DFT results

Rh (Fm-3m), La migration by the vacancy mechanism, on Rh's site, paired with a vacancy of Rh by DFT (r2SCAN) => lanthanum Bader net charge in the minimum-energy state 1.27 e, magnetic moment of La in the lowest-energy state 0.0 Bohr magnetons, defect relaxation volume in the ground state 7.7 Å³, d$_{min}$(La-Rh) in the lowest-energy configuration 2.55 Å
Ir (Fm-3m), La on Ir's site by DFT (r2SCAN) => partial charge on lanthanum from Bader analysis 1.27 e, local magnetic moment on La 0.0 Bohr magnetons, defect relaxation volume 12.6 Å³, shortest La-Ir interatomic distance 2.81 Å